Within an optimally tuned hybrid (PBE-based, with a spin-orbit correction), monoclinic Ga2Te3 (gallium telluride) (Cc) is found to have a computed excess of the least direct gap over the band gap, by the optimally tuned hybrid of 0.21 eV.
triclinic Li4GaAl3O8 (lithium gallium aluminum oxide) (P1) was studied in an optimally tuned hybrid (PBE-based, with a spin-orbit correction), where its computed excess of the least direct gap over the band gap, by the optimally tuned hybrid equals 0.07 eV.
Within an optimally tuned hybrid (PBE-based, with a spin-orbit correction), tetragonal RbCdAs (rubidium cadmium arsenide) (P4/nmm) is found to have a computed excess of the least direct gap over the band gap, by the optimally tuned hybrid of 0.06 eV.
chalcopyrite BeSiP2 was studied in an optimally tuned hybrid (PBE-based), where its computed excess of the least direct gap over the band gap, by the optimally tuned hybrid equals 0.00 eV, its tuned share of exact exchange at short range equals 23.7 % and its spread of the Wannier function that it's tuned on equals 2.99 Å².